DFT results

Task: estimate the DFT (LDA) result for SnZrSi2O8 (I-4, no. 82) (+3% biaxial strain parallel to (001), zero out-of-plane strain).
Answer: m_e* 0.44 mₑ

Q: What does DFT-r2SCAN give for magnesium indium selenide (P-42m, no. 111)?
A: The m_e* is 0.17 mₑ.

Task: estimate the DFT-PBEsol result for Zn3HgBeTe5 (Imm2, no. 44).
Answer: m_e* 0.08 mₑ

Q: What does DFT-HSE06 give for AgAlO2 (P63/mmc) (+4.5% shear strain between [0001] and [11-20])?
A: The m_e* is 0.51 mₑ.

Q: What does r2SCAN+rVV10 give for C8H18N2O4 (C2/m, no. 12)?
A: The m_e* is 2.03 mₑ.

Task: estimate the HSE06+D3 result for O1-nickel dioxide (P-3m1, no. 164).
Answer: m_e* 0.85 mₑ

Q: What does DFT-r2SCAN give for BaSrScNbO6 (R3) (remark: doubtful: two programs disagree under PBEsol)?
A: The m_e* is 0.71 mₑ.

Task: estimate the DFT (LDA) result for BaLi2GeO4 (I-42m, no. 121).
Answer: m_e* 0.46 mₑ